Computed values

TaN in P-6m2, one P atom captured by the Ta monovacancy | r2SCAN (remark: not checked against measurements; the small cell strains the interstitial, raising its energy) | log10 of the vacancies per host atom needed to trap half of the P (100 °C): -76.5 | log10 of the vacancies per host atom needed to trap half of the P (400 °C): -42.8 | log10 of the vacancies per host atom needed to trap half of the P (800 °C): -27.2